First-principles data

With DFT-PBEsol, we obtain for Al2GaAs2Sb (space group I-4m2) (+1.5% uniaxial strain along [100]) a computed energy band gap of 0.81 eV.
With PET-OMat-S (machine-learned potential), we obtain for TiMo2Zr6N3 (titanium molybdenum zirconium nitride) (space group C2/m) a Voigt–Reuss–Hill shear modulus of 48.59 GPa, a Hill Young's modulus E_H of 130.4 GPa, a highest Γ-point phonon frequency of the simulation cell of 672.7 cm^-1, a ΔH_mix relative to MoZr2N (Immm) and TiZr2N (Immm) of -11.14 meV per atom, a Poisson's ratio (Voigt–Reuss–Hill average) of 0.342 and a v_L (polycrystal) of 5.436 km/s.
Calculations on intermetallic Mn2NiPt9 (space group P-3m1) with optB88-vdW yield a net magnetization of 0.78 μB/atom.
Calculations on Sr2CaAg3 (space group P4/mmm) with DFT-PBEsol yield a product of resistivity and electron mean free path in the ab plane of 10.88 10⁻¹⁶ Ω m², a ρλ along the c-axis of 12.78 10⁻¹⁶ Ω m², a Poisson's ratio (Voigt–Reuss–Hill average) of 0.311, a v_L (polycrystal) of 3.152 km/s, a polycrystalline shear wave velocity of 1.652 km/s and a θ_D from elastic constants of 183.6 K.
Calculations on intermetallic HfPtPdCu (space group I-4m2) (+2.4% biaxial strain in the (001) plane) with AM05 (remark: doubtful) yield a strain energy of 13.29 meV per atom.
Calculations on Na2ZnSnCl6 (sodium zinc tin chloride) (space group R3) with DFT-HSE06 yield an atomic volume of 25.7 Å³/atom.
With DFT-r2SCAN, we obtain for Al3Ga2As5 (space group R3m) a polycrystalline shear wave velocity of 3.258 km/s and a θ_D from elastic constants of 379.4 K.
With DFT-PBEsol, we obtain for LaO2 (lanthanum oxide) (space group P-1) (remark: without LO-TO splitting) an ω_max(Γ) of 998 cm^-1.
With GFN1-xTB (tight binding), we obtain for In2Al2PAs3 (space group R3m) (+3.38% shear strain between [1-100] and [11-20]) a strain energy of 1.312 meV per atom and a stress in shear of 0.595 GPa.
With DFT-PBEsol, we obtain for Mg3W2N6 (magnesium tungsten nitride) (space group I4/mmm) a ρ_calc of 6.613 g/cm^3, an average nearest-neighbor distance of 1.953 Å, a unit cell dimension a of 3.855 Å, a lattice parameter c of 17.73 Å and an average distance from the Mg site to its first coordination shell of 2.357 Å.
Calculations on Sn2Ca4Te3Se3 (space group C2/m) with DFT-HSE06 yield a ΔH_mix relative to Ca2SnTe3 (P-3m1) and Ca2SnSe3 (P-3m1) of 25.58 meV per atom.
With DFT-PBEsol, we obtain for Ga2In5P5As2 (space group R3m) (at 3 GPa) a softest optical mode frequency at q = 0 (negative if unstable) of 28.27 cm^-1.
Calculations on Ga3Ca3Ge2SbO14 (space group P321) with DFT-PBEsol yield a C33 of 222.8 GPa, a C44 of 30.82 GPa, a Poisson's ratio (Voigt–Reuss–Hill average) of 0.355, a v_L (polycrystal) of 5.713 km/s, a polycrystalline shear wave velocity of 2.709 km/s and a θ_D from elastic constants of 389.7 K.
With DFT-PBEsol, we obtain for NaAgGa2S4 (sodium silver gallium sulfide) (space group I-4) a softest optical mode frequency at q = 0 (negative if unstable) of 50.45 cm^-1, an average high-frequency dielectric constant of 5.953 and a long-wavelength index of refraction (isotropic average) of 2.440.
With DFT-r2SCAN, we obtain for CoWP2 (space group P63/mmc) a ρ_calc of 9.683 g/cm^3, an average nearest-neighbor distance of 2.306 Å, a unit cell dimension a of 3.290 Å, a lattice parameter c of 11.15 Å and an average distance from the Co site to its 6 nearest neighbors of 2.251 Å.
With HSE12s, we obtain for TaRuAs (space group F-43m) (on the lattice of VRuAs) a computed direct gap E_g,dir of 2.603 eV.